{"compound": "ordered Cd0.5Zn0.5O", "space_group": "P3m1", "method": "PBEsol", "remark": "doubtful: it includes the strain energy of another functional's geometry", "energy per atom referenced to the Pmc21 structure [meV/atom]": 36.23}